Calculated properties

Crystal & Space group & System & Theory & Result & expt. \\
\hline
LiRhO$_{2}$ & I4$_{1}$/amd & - & r2SCAN+rVV10 & density 6.26 g/cm^3; E$_{hull}$ (compound itself excluded from the hull) 111 meV atom⁻¹; cohesive energy E$_{c}$ 4.62 eV/atom & - \\
BaSrNi2O6 & P-6m2 & - & r2SCAN+U & density 5.78 g/cm^3; E$_{hull}$ (compound itself excluded from the hull) 14 meV atom⁻¹ & - \\
Y3Ni2PdTl3 & P-6 & - & r2SCAN meta-GGA & density 9.73 g/cm^3; E$_{hull}$ (compound itself excluded from the hull) 14 meV atom⁻¹; cohesive energy E$_{c}$ 4.06 eV/atom; density of states at the Fermi energy 0.84 per eV per atom & - \\
RbCu$_{5}$S$_{3}$ & Pmma & - & r2SCAN meta-GGA & density 5.11 g/cm^3; E$_{hull}$ (compound itself excluded from the hull) 18 meV atom⁻¹; cohesive energy E$_{c}$ 3.69 eV/atom & - \\
La$_{2}$Pt$_{2}$In & P4/mbm & - & r2SCAN meta-GGA & density 10.49 g/cm^3; E$_{hull}$ (compound itself excluded from the hull) 10 meV atom⁻¹; cohesive energy E$_{c}$ 5.49 eV/atom; density of states at the Fermi energy 0.63 per eV per atom & - \\
NpCu$_{4}$Al$_{8}$ & I4/mmm & - & r2SCAN meta-GGA & density 6.01 g/cm^3; E$_{hull}$ (compound itself excluded from the hull) -30 meV atom⁻¹; cohesive energy E$_{c}$ 4.07 eV/atom; density of states at the Fermi energy 0.23 per eV per atom & - \\
Tl$_{3}$TaTe$_{4}$ & I$\bar{4}$3m & - & r2SCAN+rVV10 & density 7.61 g/cm^3; E$_{hull}$ (compound itself excluded from the hull) 14 meV atom⁻¹; cohesive energy E$_{c}$ 3.53 eV/atom & - \\
CaGaN & P4/nmm & - & r2SCAN+rVV10 & density 4.37 g/cm^3; E$_{hull}$ (compound itself excluded from the hull) -9 meV atom⁻¹; cohesive energy E$_{c}$ 4.25 eV/atom; density of states at the Fermi energy 0.14 per eV per atom & CaGaN (phase not stated): density 4.268 g/cm³ (tetragonal, X-ray density) \\
Cu2ZrGeS4 & Pm & - & DFT (PBE) & density 4.62 g/cm^3; E$_{hull}$ (compound itself excluded from the hull) 26 meV atom⁻¹; cohesive energy E$_{c}$ 4.39 eV/atom & - \\
LaAu2 & Imma & no spin & r2SCAN+rVV10 & density 12.53 g/cm^3; cohesive energy E$_{c}$ 4.81 eV/atom; density of states at the Fermi energy 0.767 per eV per atom & - \\
LaRh & Cmcm & - & r2SCAN meta-GGA & density 8.51 g/cm^3; E$_{hull}$ (compound itself excluded from the hull) 44 meV atom⁻¹; cohesive energy E$_{c}$ 5.45 eV/atom; density of states at the Fermi energy 0.33 per eV per atom & - \\
Ba$_{2}$Zn & I4/mmm & - & r2SCAN+rVV10 & density 4.44 g/cm^3; cohesive energy E$_{c}$ 2.19 eV/atom; density of states at the Fermi energy 1.07 per eV per atom & - \\
ZrMoRu$_{2}$P$_{2}$ & P2$_{1}$/m & - & DFT (PBEsol) & density 8.87 g/cm^3; density of states at the Fermi energy 0.63 per eV per atom & - \\
V6Au6Al2C3 & P-3m1 & - & r2SCAN meta-GGA & density 11.27 g/cm^3; E$_{hull}$ (compound itself excluded from the hull) 38 meV atom⁻¹; cohesive energy E$_{c}$ 5.01 eV/atom; density of states at the Fermi energy 0.51 per eV per atom & - \\
Sr3Sc2O6 & I4/mmm & - & r2SCAN meta-GGA & density 4.51 g/cm^3; E$_{hull}$ (compound itself excluded from the hull) 35 meV atom⁻¹; cohesive energy E$_{c}$ 6.14 eV/atom & - \\
Hf$_{2}$Tl$_{2}$C & P$\bar{3}$m1 & - & r2SCAN+rVV10 & density 13.59 g/cm^3; cohesive energy E$_{c}$ 5.63 eV/atom; density of states at the Fermi energy 0.33 per eV per atom & - \\
potassium hexafluoronickelate & Fm$\bar{3}$m & - & r2SCAN meta-GGA & density 3.21 g/cm^3; cohesive energy E$_{c}$ 3.79 eV/atom & - \\
Y$_{3}$Zr$_{4}$Pd$_{8}$ & I4/mmm & - & r2SCAN meta-GGA & density 8.43 g/cm^3; E$_{hull}$ (compound itself excluded from the hull) 38 meV atom⁻¹; cohesive energy E$_{c}$ 5.29 eV/atom; density of states at the Fermi energy 0.55 per eV per atom & - \\
Hg$_{3}$PCl$_{3}$ & P$\bar{3}$m1 & - & r2SCAN+rVV10 & density 6.69 g/cm^3; E$_{hull}$ (compound itself excluded from the hull) 37 meV atom⁻¹; cohesive energy E$_{c}$ 2.01 eV/atom & - \\
AuSb$_{2}$Te$_{4}$ & R3m & - & r2SCAN+rVV10 & density 7.58 g/cm^3; cohesive energy E$_{c}$ 2.81 eV/atom; density of states at the Fermi energy 0.437 per eV per atom & - \\
Th(HPO3)2 & P-3m1 & - & r2SCAN+rVV10 & density 4.22 g/cm^3; E$_{hull}$ (compound itself excluded from the hull) 14 meV atom⁻¹; cohesive energy E$_{c}$ 5.64 eV/atom & - \\
Rh$_{3}$SnB & P4/mbm & - & r2SCAN meta-GGA & density 10.46 g/cm^3; E$_{hull}$ (compound itself excluded from the hull) -4 meV atom⁻¹; cohesive energy E$_{c}$ 5.61 eV/atom; density of states at the Fermi energy 0.17 per eV per atom & - \\
Th$_{2}$Ru$_{2}$SnC & Immm & - & r2SCAN meta-GGA & density 10.41 g/cm^3; E$_{hull}$ (compound itself excluded from the hull) 112 meV atom⁻¹; cohesive energy E$_{c}$ 6.31 eV/atom; density of states at the Fermi energy 0.66 per eV per atom & - \\
LiYTe$_{2}$ & P3m1 & - & r2SCAN+rVV10 & density 4.67 g/cm^3; cohesive energy E$_{c}$ 4.24 eV/atom & - \\
TiTcGe & P$\bar{6}$2m & - & BEEF-vdW & density 7.95 g/cm^3; density of states at the Fermi energy 0.31 per eV per atom & - \\
NaGe$_{2}$N$_{3}$ & Cc & - & r2SCAN meta-GGA & density 4.85 g/cm^3; E$_{hull}$ (compound itself excluded from the hull) 74 meV atom⁻¹; cohesive energy E$_{c}$ 4.13 eV/atom & - \\
cubic perovskite SrVO$_{3}$ & - & - & r2SCAN meta-GGA & density 5.47 g/cm^3; cohesive energy E$_{c}$ 6.04 eV/atom; density of states at the Fermi energy 0.273 per eV per atom & - \\
lanthanum nitride & R3m & - & BEEF-vdW & density 6.68 g/cm^3 & LaN (cubic, Fm-3m): density 6.85 g/cm³ (theoretical (fully dense) density) \\
ZnGa2S4 & P21/m & - & r2SCAN+rVV10 & density 3.95 g/cm^3; E$_{hull}$ (compound itself excluded from the hull) 64 meV atom⁻¹; cohesive energy E$_{c}$ 3.69 eV/atom & ZnGa2S4 (I-4): density 3.7 g/cm³ \\
ZrCuGa & P6$_{3}$/mmc & - & r2SCAN meta-GGA & density 7.54 g/cm^3; E$_{hull}$ (compound itself excluded from the hull) 25 meV atom⁻¹; cohesive energy E$_{c}$ 4.63 eV/atom; density of states at the Fermi energy 0.74 per eV per atom & - \\
ScZrNi$_{2}$Pb$_{2}$ & P$\bar{4}$m2 & - & r2SCAN meta-GGA & density 9.26 g/cm^3; cohesive energy E$_{c}$ 4.58 eV/atom; density of states at the Fermi energy 0.68 per eV per atom & - \\
aluminium arsenate & Cmmm & - & r2SCAN+rVV10 & density 5.16 g/cm^3; E$_{hull}$ (compound itself excluded from the hull) -99 meV atom⁻¹; cohesive energy E$_{c}$ 5.27 eV/atom & AlAsO4 (alarsite, P3121): density 3.32 g/cm³ \\